DFT results

formula, symmetry, case, method, density of states within about 0.4 eV of the Fermi level [states/eV per atom]
AgIn5Y3, P31m, "neutral hydrogen interstitial (H_i), cell size N_atoms = 27", GGA-PBEsol, 0.436